{"formula": "MgSi2O5", "sg": "P-1", "xc": "r²SCAN+rVV10", "formation enthalpy [eV/atom]": -3.01}
{"formula": "Zr6GaC4", "sg": "P6_3/mmc", "xc": "r²SCAN", "formation enthalpy [eV/atom]": -0.89}
{"formula": "Cs3Ag3Bi2", "sg": "R-3m", "xc": "r²SCAN", "formation enthalpy [eV/atom]": -0.35}
{"formula": "Zn2SnO4", "sg": "R-3", "xc": "r²SCAN", "formation enthalpy [eV/atom]": -1.61}
{"formula": "pyrochlore Tb2Ti2O7", "xc": "HSEsol", "formation enthalpy [eV/atom]": -3.60}
{"formula": "Cs4Fe2O5", "sg": "C2/c", "xc": "r²SCAN+U", "formation enthalpy [eV/atom]": -1.66}
{"formula": "KLuGe2O6", "sg": "C2/c", "xc": "r²SCAN", "formation enthalpy [eV/atom]": -2.44}
{"formula": "Ca6Mg2Cd", "sg": "P-62m", "xc": "r²SCAN+rVV10", "formation enthalpy [eV/atom]": -0.10}
{"formula": "GaO", "sg": "Pbca", "xc": "r²SCAN", "formation enthalpy [eV/atom]": -1.77}
{"formula": "HfSe2IBr", "sg": "C2", "xc": "HSE06+D3", "formation enthalpy [eV/atom]": -1.08}
{"formula": "Nd3Mg4Ga4", "sg": "Immm", "xc": "r²SCAN", "formation enthalpy [eV/atom]": -0.53}
{"formula": "La4TeS3", "sg": "P6_3/mmc", "xc": "r²SCAN", "formation enthalpy [eV/atom]": -2.27}
{"formula": "V5C2", "sg": "C2/c", "xc": "OFR2", "formation enthalpy [eV/atom]": -0.46}
{"formula": "Zn26GaS27", "sg": "F-43m", "xc": "GGA-PBEsol", "formation enthalpy [eV/atom]": -0.79}
{"formula": "La16Ga15SbO48", "sg": "R-3", "xc": "HSE", "formation enthalpy [eV/atom]": -2.74}
{"formula": "IrBe4Cd3Sn8P16", "sg": "I-4", "xc": "r²SCAN", "formation enthalpy [eV/atom]": -0.18}